Calculated properties

Task: estimate the r2SCAN+U result for ε-molybdic anhydride.
Answer: formation energy -1.87 eV/atom
As measured, MoO3 (orthorhombic, Pnma) has a formation enthalpy of -745 kJ/mol (298 K).

Q: What does DFT (r2SCAN) give for SnZnMgO4 [Imma, orthorhombic]?
A: The formation energy is -2.13 eV/atom.

Q: What does DFT (r2SCAN) give for Cd2Cu4MnTi6 [I4/mmm, tetragonal]?
A: The formation energy is -0.10 eV/atom.

Task: estimate the DFT (r2SCAN) result for BiY4Se4 [I4/m, tetragonal].
Answer: formation energy -1.87 eV/atom

Task: estimate the DFT (r2SCAN) result for Mn3FeZnAl3 [P4mm].
Answer: formation energy -0.23 eV/atom

Q: What does hybrid DFT (HSE06) give for Cu16Y7LiO32 [P1, triclinic]?
A: The formation energy is -1.57 eV/atom.

Task: estimate the DFT (r2SCAN) result for Sn3Ag2La2 [Cmcm, orthorhombic].
Answer: formation energy -0.65 eV/atom

Q: What does DFT (r2SCAN) give for KSc3O5 [Pnma]?
A: The formation energy is -3.46 eV/atom.

Task: estimate the r2SCAN+rVV10 result for Nb2SnBiS4 [P3m1, trigonal].
Answer: formation energy -0.91 eV/atom

Q: What does r2SCAN+rVV10 give for niobium trisulphide-I?
A: The formation energy is -0.95 eV/atom.

Q: What does DFT (LDA) give for Hf5ScMg6N12 [P2/m, monoclinic]?
A: The formation energy is -1.70 eV/atom.

Task: estimate the DFT (r2SCAN) result for Sn3Ni4 [Pm, monoclinic].
Answer: formation energy -0.21 eV/atom

Q: What does r2SCAN+rVV10 give for ThNa6K2Te6 [R-3, rhombohedral]?
A: The formation energy is -1.23 eV/atom.

Q: What does DFT (r2SCAN) give for AlTi5GeSi8 [I4_1/a, tetragonal]?
A: The formation energy is -0.53 eV/atom.

Q: What does DFT (r2SCAN) give for Al23Ti8 [P-4m2, tetragonal] (NM calculation)?
A: The formation energy is -0.35 eV/atom.

Task: estimate the r2SCAN+rVV10 result for CsRh4Ge3 [R-3m].
Answer: formation energy -0.33 eV/atom